DFT results

We ran PBEsol on ZnBi₂ in #164 (under +5.4% shear between [11̄00] and [0001]) (remark: doubtful: the cells may differ in a second way, such as a distortion that only some of them made, so their differences needn't come from the stated change) and found that its D(E) averaged from about 0.2 eV below to about 0.2 eV above EF is 0.450 states/eV per atom. When ordered Ga₀.₅Al₀.₃₇₅In₀.₁₂₅As₀.₇₅Sb₀.₂₅ in #8 is calculated with HSE06, the CBM effective mass is 0.09 m₀. When LuPdAl in #62 (uniaxial strain ∥ [001]: -1.5%) is calculated with HSE06, the V/N is 19.0 Å³ per atom. We ran vdW-DF2 on C₂H₁₀N₂O₅ in #18 (remark: doubtful: it includes the strain energy of another functional's geometry) and found that its E_form is -0.80 eV atom⁻¹. When Cd₈Pb in #139 is calculated with SevenNet-l3i5 (machine-learned potential), the E_form is 0.03 eV atom⁻¹. When AlGaS₂Se in #36 (+1.6% (010) biaxial strain, out-of-plane dimension fixed) is calculated with GLLB-SC, the hole eff. mass (directional harmonic avg.) is 1.035 m₀. We ran HSEsol on PtZn₇Ni in #42 and found that its V/N is 13.5 Å³ per atom. We ran rev-vdW-DF2 on lutetium triiodide in #176 (under +5.4% shear between [0001] and [112̄0]) (remark: doubtful: the differences between the cells may be largely numerical noise or rounding) and found that its CBM effective mass is 0.75 m₀. When RuCo2Ni in Cm is calculated with rSCAN, the total magnetic moment per atom is 1.24 μ_B/atom. We ran r2SCAN+D4 on Ag₃CuS₂ in #88 and found that its CBM effective mass is 0.46 m₀. We ran LDA on Pd₂In₃ in #164 (+2.4% isotropic strain within the (0001) plane) and found that its D(E) averaged from about 0.2 eV below to about 0.2 eV above EF is 0.323 states/eV per atom. When lutetium dodecaboride in #225 (lattice fixed to that of NpB₁₂) is calculated with PBEsol, the average nearest-neighbor distance ⟨dNN⟩ is 1.778 angstrom and the avg. NN distance at the Lu site (24 neighbors) is 2.755 angstrom. We ran PBEsol on V8Zn in I4/mmm (+0.5% uniaxial strain along [100]) and found that its E(ε) − E(0) is -0.045 meV per atom and its σ (uniaxial, tension positive) is 0.103 GPa. When wolframite InTaO4 in P2/c (+2% biaxial strain in the (010) plane, other dimensions held) is calculated with HSE06, the calculated lowest direct bandgap is 5.143 eV and the median energy of optical excitations is 9.202 eV. We ran r²SCAN on Hf₄ZrSnN₈ in #38 (uniaxial strain ∥ [010]: -1.2%) and found that its E(ε) − E(0) is 3.155 meV per atom and its σ (uniaxial, tension positive) is -6.881 GPa. We ran r²SCAN on Au₂GaPb₂ in #36 (uniaxial strain ∥ [100]: -2.25%) and found that its longest Ga bond length in the first coordination shell is 3.430 angstrom and its avg. transverse strain εT is 1.121 %. We ran PET-OMat-S (machine-learned potential) on Ta₆NiAl in #200 and found that its bulk elastic modulus is 174 GPa. We ran r²SCAN on SC16 gallium monoarsenide in #205 (+2% [110] uniaxial strain, lateral dimensions fixed) and found that its E(ε) − E(0) is 3.433 meV per atom and its σ (uniaxial, tension positive) is 2.574 GPa. When LiSeAsS in #8 (-1% isotropic strain within the (100) plane) is calculated with HSE06, the calculated lowest direct bandgap is 0.879 eV and the median energy of optical excitations is 1.641 eV. When Ti₆Al₃C₂N in #182 (-0.75% isotropic strain within the (0001) plane) is calculated with r²SCAN, the strain along the (0001) plane normal is 0.418 %. When Ca₂Ag₈BiSb in #115 is calculated with HISS, the calculated VBM–CBM gap is 0.00 eV. We ran MACE-MPA-0 (machine-learned potential) on LaCu₂BiS₄ in #10 (remark: without LO-TO splitting) and found that its top zone-centre optical mode is 286 cm⁻¹. When ZrTi₂Pt₃Si₃ in #156 (+2% isotropic strain within the (0001) plane) is calculated with PBEsol, the hole eff. mass (directional harmonic avg.) is 0.634 m₀, the E(ε) − E(0) is 12.89 meV per atom and the average in-plane stress (tensile positive) is 5.946 GPa. We ran MACE-MPA-0 (machine-learned potential) on LaAsO₃ in #160 and found that its V/N is 21.1 Å³ per atom. When HfTi₄N in #15 (+3.6% isotropic strain within the (010) plane) is calculated with PBEsol, the calculated VBM–CBM gap is 0.00 eV. We ran MACE-MPA-0 (machine-learned potential) on Sr₂SiCN₄ in #12 (-1.6% isotropic strain within the (001) plane) and found that its E(ε) − E(0) is 1.757 meV per atom and its average in-plane stress (tensile positive) is -0.927 GPa. When Cu3AuSn6 in R-3m (-3% uniaxial strain along [0001]) is calculated with PBEsol, the V/N is 21.0 Å³ per atom. When silicon(IV) selenide in #164 (+2.25% isotropic strain within the (0001) plane) is calculated with PBEsol+D3(BJ), the CBM effective mass is 0.33 m₀. We ran r²SCAN on La₃AsS₃ in #11 and found that its V/N is 29.2 Å³ per atom. When Sc₅Ag₄Cd in #123 is calculated with MS2, the D(E) averaged from about 0.2 eV below to about 0.2 eV above EF is 0.761 states/eV per atom. When CoSnF₆ in #87 (FM) is calculated with HSE06, the max. atomic spin moment ms is 2.784 Bohr magnetons. When Ti₄CoCu₈Al₃ in #123 (P = 8 GPa) is calculated with PBEsol, the total magnetic moment per atom is 0.19 μ_B/atom.